orthorhombic Ca₂CuGa₃Al₄ (space group C222), indium incorporated on the gallium sublattice (5-fold site), 1 in 9 by DFT (LDA) (remark: doubtful: it includes the strain energy of another functional's geometry) -> substitution energy E_sub 0.6 eV
cubic ZrRuNiIn (space group F-43m), vanadium incorporated on the zirconium sublattice, 1 in 8 by DFT-PBEsol -> substitution energy E_sub 1.4 eV